Calculated properties

Compound	Space group	Case	Functional	Remark	Result
melt-quenched amorphous InGaZnO4 (quench rate 3 K/ps)	-	In atom (with a share of the trapped electrons; neighbours O at 2.09, 2.31, 2.35 and 2.45 Å; nearest metal Ga at 2.82 Å; 1.87 Å from the defect) at an O vacancy (charge 0; the missing O was bonded to 1 In and 2 Ga; nearest metals Ga at 1.7 Å, In at 1.9 Å, Ga at 2.4 Å, In at 3.3 Å and Ga at 3.4 Å)	r²SCAN ΔSCF	not checked against measurements; a learned potential made the glass	core-level In 3d binding-energy shift (relative to its element's mean in the defect-free film) 0.00 eV
pristine W(110)	-	(cyclopentadienyl)tris(dimethylamido)hafnium adsorbed on a full inhibitor layer of trimethylamine (bound by NMe3 → C3H8N* + ½ H2; 3.4 per nm²), less one molecule per cell,, 1.48 nm² cell	transition-state theory on optB88-vdW//r²SCAN+rVV10	not checked against measurements; with estimated vibrations	Arrhenius activation energy of molecular desorption (250 °C) 1.11 eV; log10 of the rate constant of molecular desorption in s⁻¹ (150 °C) 5.9; log10 of the rate constant of molecular desorption in s⁻¹ (250 °C) 8.4; log10 of the rate constant of molecular desorption in s⁻¹ (350 °C) 10.1
gas-phase dissociative electron attachment e⁻ + SiMeEt → SiMe⁻ + C2H5	-	-	B2GP-PLYP-D3(BJ)//ωB97X-D3(BJ)	not checked against measurements	thermochemical threshold energy at 0 K 2.16 eV
beta-Si3N4	P63/m	C on Si's site next to Hf on Si's site, charge -1, C1 but nearly Cs symmetry, local vibrational mode: the only one, mainly a stretch of N-C	RPBE at r²SCAN's lattice	-	harmonic wavenumber 1263 cm-1
V_O near the a-HfO2/a-InGa3Zn2O8 interface	-	1.0 Å into the amorphous HfO2 from interface 1, total charge 0, reaction: the O vacancy + H2 → 2 H on its cations	RPBE	one path at one site in one model; the H2 is bound to the site; not checked against measurements	energy of the transition state relative to the neutral site alone and H2 in the gas 0.55 eV; energy of the final state relative to the neutral site alone and H2 in the gas -0.78 eV
face-centered cubic Cu(100) coated with a thin melt-quenched Cu2O film	-	layer of 38 atoms per nm², mean of 2 samples, 102 Å² surface cell	DFT (r2SCAN)	a learned potential made the layer	mean Cu-Cu bond length between added atoms and the substrate 2.62 Å; mean Cu-O bond length between added atoms and the substrate 2.05 Å
TaN (tantalum nitride)	No. 187	WC-type structure, in biaxial tension in (0001), equal strains in the plane, free along its normal	DFT (r2SCAN)	-	distance between the Ta-N neighbours that the load stretches most (at 10% biaxial strain) 2.334 Å; distance between the Ta-N neighbours that the load stretches most (at 12% biaxial strain) 2.359 Å; distance between the Ta-N neighbours that the load stretches most (at 14% biaxial strain) 2.384 Å
single-electron reduction of the [RuF2(H2O)4]⁺ cation to its neutral form in water	-	-	r²SCAN-D4/SMD//B3LYP-D4 with 12 explicit outer waters	the method's mean absolute error on like measurements is 0.30 V	standard reduction potential vs SHE -0.62 V
IrAl	Pm-3m	interstitial F, most stable site, F next to 2 Al and 2 Ir	DFT (r2SCAN)	the real crystal is probably full of vacancies, unlike this ideal one; rough, from a coarse k-mesh	relaxation volume 14.4 Å³
SiC/RuSi(110) (CsCl-type, Ru/Si-terminated)	-	-	rev-vdW-DF2	this method missed its lab check	formation energy (against CH4(g), SiH4(g) and H2(g)) 1.86 eV
wurtzite-type AlN with zinc substituted on 4.17% and tin on 4.17% of the cation sites	-	stress-free, one quasi-random Al44Zn2Sn2N48 cell, single domain	r²SCAN+rVV10	-	clamped-ion piezoelectric constant e33 -0.46 C/m²; internal-strain part of the piezoelectric constant e33 1.95 C/m²; clamped-ion elastic constant C33 466 GPa
Al2O3 (amorphous, 7.2 surface F per nm²)	-	reaction MoO2Cl2 → MoO2Cl* + Cl* at a full inhibitor layer of aniline (bound by aniline → aniline*; 0.9 per nm²), 1.11 nm² cell, gas at 10 Pa	transition-state theory on ωB97M-V//r²SCAN+rVV10	not checked against measurements; from a constrained structure, not a true saddle; in the adsorbed product the ligand only bridges to the surface; one patch of a glass that a learned potential made; the constraint may raise the top; the product can fall back, so it assumes a further step that takes 1 s; the slab has a lower form; with estimated vibrations	log10 of the net rate per site in s⁻¹, ignoring competing reactions (250 °C) -6.6; log10 of the net rate per site in s⁻¹, ignoring competing reactions (400 °C) -8.1; log10 of the net rate per site in s⁻¹, ignoring competing reactions (550 °C) -9.0